Computed values

Formula  Symmetry  Case  Functional  Remark  Result
tetragonal CaSi2  -  -  optB86b-vdW  -  electronic density of states near the Fermi level (within about 0.4 eV) 0.286 states/eV per atom
PtNi2Si3  R3m  Bi substituting for Si (site 1 of 3), 1 in 12  LDA  doubtful: it includes the strain energy of another functional's geometry  substitution energy E_sub 1.69 eV
MgVO3  Cmcm, No. 63  aluminum at the vanadium position (Al(V)), 1 out of 8  AM05  doubtful: it includes the strain energy of another functional's geometry  substitution energy E_sub -0.47 eV
cubic double perovskite Sr2AlNbO6  -  sulfur at the oxygen position (S(O)), 1 out of 24  r²SCAN  -  ⟨d⟩ from the doped site to its 2 NNs 2.243 angstrom; relative change in volume per atom 3.855 %
CaMnF6  C2/m, No. 12  (100) face, 3.9 Å thick film  PBEsol+DMFT  -  maximum long-time d-shell magnetic moment in the paramagnetic phase 2.938 μ_B; max. instantaneous d moment 3.086 μ_B
TiZnGa  P-6m2, No. 187  (11-20) face, 8.4 Å thick film  HSEsol  doubtful: it includes the strain energy of another functional's geometry  surface formation energy 1.68 J m⁻²
Zr3As2  -  slab model of the (001) surface, ~10 Å thick, outermost Zr replaced by Hf  HSE  -  electronic density of states near the Fermi level (within about 0.2 eV) 0.454 states/eV per atom
Hf2ZrS4Se2  C2, No. 5  atomically thin sheet, 1 monolayer  r2SCAN+D3(BJ)  doubtful  electron effective mass 0.45 m_0